DFT results

We ran r2SCAN on NaCrTiO4 (P2_1/m) and found that its site magnetic moment (max.) is 2.36 μ_B, its magnetization is 0.00 T and its magnetic energy difference ΔE = E_other − EFM (lowest-energy other order) is -14.4 meV per magnetic atom.
We ran r2SCAN on KLa2Te2 (P4/nmm) and found that its site magnetic moment (max.) is 0.03 μ_B, its magnetization is 0.02 T, its abs(P(EF)) is 6 % and its magnetic energy difference ΔE = E_other − EFM (lowest-energy other order) is 8 meV per magnetic atom.
We ran r²SCAN+rVV10 on RbGd(CO3)2 (C2/c) (remark: the magnetic order is undecided) and found that its site magnetic moment (max.) is 6.87 μ_B, its magnetization is 0.00 T and its magnetic energy difference ΔE = E_other − EFM (lowest-energy other order) is 0.0 meV per magnetic atom.
We ran r²SCAN+U+rVV10 on V2O3F (Cc) and found that its site magnetic moment (max.) is 1.28 μ_B, its magnetization is 0.57 T, its abs(P(EF)) is 100 % and its magnetic energy difference ΔE = E_other − EFM (lowest-energy other order) is 35 meV per magnetic atom.
We ran r2SCAN on TaFe3B2 (P6/mmm) and found that its site magnetic moment (max.) is 1.86 μ_B, its magnetization is 0.00 T, its abs(P(EF)) is 0.0 % and its magnetic energy difference ΔE = E_other − EFM (lowest-energy other order) is -4 meV per magnetic atom.
When Co3AlS8 (R-3) is calculated with r2SCAN, the site magnetic moment (max.) is 1.31 μ_B, the magnetization is 0.26 T, the abs(P(EF)) is 100 % and the magnetic energy difference ΔE = E_other − EFM (lowest-energy other order) is 24.6 meV per magnetic atom.
When U2Pt2In (P4/mbm) is calculated with r2SCAN, the site magnetic moment (max.) is 2.17 μ_B, the magnetization is 0.00 T and the abs(P(EF)) is 0.0 %.
We ran r²SCAN+U on LaBi3Fe4O12 (Pm) and found that its site magnetic moment (max.) is 3.78 μ_B, its magnetization is 0.00 T and its magnetic energy difference ΔE = E_other − EFM (lowest-energy other order) is -166 meV per magnetic atom.